DFT results

According to rSCAN, Ta5NbC6 (space group #174) (at 1.5 GPa) has an average DOS within approximately ±0.4 eV of the Fermi level of 0.440 states/eV per atom.